First-principles data

intermetallic Ba₂Au [No. 164] was studied in PET-OMat-S (machine-learned potential), where its min. optical phonon freq. at Γ (imag. as negative) equals 57.82 cm-1.
In₃PAs₂ [No. 156] was studied in SCAN (remark: doubtful: it includes the strain energy of another functional's geometry), where its heat of formation equals -0.32 eV atom⁻¹.
the sodium calcium yttrium fluoride NaCaYF₆ [No. 143] was studied in PET-MAD-S 1.6 (machine-learned potential), where its elastic tensor component C44 equals 53.52 GPa, its Hill-averaged Poisson ratio equals 0.266, its speed of sound (longitudinal, polycrystalline) equals 6.150 km s⁻¹, its polycrystalline shear wave velocity equals 3.475 km s⁻¹ and its θ_D from the mean sound velocity equals 501.2 K.
Ca₂Ga₄Se₅S₃ [No. 1] was studied in DFT (r2SCAN), where its heat of formation equals -1.22 eV atom⁻¹.
CdI2-type hafnium diselenide (P = 3 GPa) was studied in rev-vdW-DF2, where its min. optical phonon freq. at Γ (imag. as negative) equals 101.7 cm-1.
LaSnO [P4/nmm] was studied in DFT (PBEsol) (remark: doubtful), where its DOS near E_F (about ±0.4 eV) equals 0.311 states/eV per atom.
Within DFT (PBEsol), intermetallic V₂Ir₃Mg [No. 123] (fixed V₂Ir₃Al cell) is found to have a product of resistivity and electron mean free path along the c direction of 10.61 10⁻¹⁶ Ω m².
Within DFT (PBEsol), the potassium sodium oxide KNaO [No. 129] is found to have a min. optical phonon freq. at Γ (imag. as negative) of 78.57 cm-1.